Q: What does GGA-PBEsol give for SrMnIrAs2 (F222) (+0.8% uniaxial strain along [001])?
A: The longest distance from Ir to its first shell of neighbours is 2.439 Å and the mean transverse strain is -0.254 %.

Q: What does r²SCAN give for IrSi (P2₁/c, #14) (-1.2% biaxial strain parallel to (001))?
A: The longest distance from Ir to its first shell of neighbours is 2.644 Å and the strain normal to the (001) plane is 1.463 %.

Task: estimate the r²SCAN result for V₅Ir (Cmmm, #65) (6 GPa).
Answer: longest distance from Ir to its first shell of neighbours 2.589 Å and change in volume -2.411 %

Task: estimate the HSE result for IrAuS4 (P2/m) (+0.75% biaxial strain in the (001) plane).
Answer: longest distance from Ir to its first shell of neighbours 2.376 Å and strain normal to the (001) plane -0.239 %